compound  symmetry  functional  hyperbolic window width [eV]  average interband dielectric loss factor ε″ over the 800–2500 nm band
tetragonal CuAuGa4  P4/mmm  DFT-r2SCAN  0.00  45
tetragonal CaRhB  P4/nmm  r2SCAN+rVV10  0.00  32
orthorhombic Au6Zn5Ga  Cmmm  DFT-r2SCAN  0.00  22
Ni5Ga  Cmmm  DFT-r2SCAN  0.00  53
tetragonal Ca2PdCu3As4  P-4m2  DFT-r2SCAN  0.08  32
tetragonal Cu2Au2Bi  P4/mbm  DFT-r2SCAN  0.00  40
YMg6Al  Amm2  DFT-r2SCAN  0.00  57
Ca3NiAl3Sn2  P-62m  DFT-r2SCAN  0.00  28
MgCuAg  P4/nmm  DFT-r2SCAN  0.00  24
tetragonal SrPt2GeSi  P4/nmm  DFT-r2SCAN  0.00  35
Ag2GaTeSe4  P1  r2SCAN+rVV10  0.11  7.1
trigonal PdAuIn2  P-3m1  DFT-r2SCAN  0.00  28
trigonal HfPd3Zn2  P-3m1  DFT-r2SCAN  0.00  36
orthorhombic CaMg12Zn5  Immm  DFT-r2SCAN  0.00  64
tetragonal Ca2AgAu4Ga3  P-4m2  DFT-r2SCAN  0.00  35
rhombohedral LaAu3In7  R-3c  DFT-r2SCAN  0.00  64
tetragonal Ga5Al4  I4/mmm  DFT-r2SCAN  0.00  81
hexagonal Y3Mg3RhGa2  P-62m  DFT-r2SCAN  0.00  29
monoclinic LaCu11Ga  C2/m  DFT-r2SCAN  0.00  60
orthorhombic Ca8Pd3Ag2  Cmmm  DFT-r2SCAN  0.00  37
orthorhombic Zr3IrN  Cmcm  DFT-r2SCAN  0.00  36
orthorhombic Zr4Ni3Rh  Pmm2  DFT-r2SCAN  0.00  45
monoclinic NiCuSi  P21/m  DFT-r2SCAN  0.00  36
Y2NiAu  Amm2  DFT-r2SCAN  0.00  37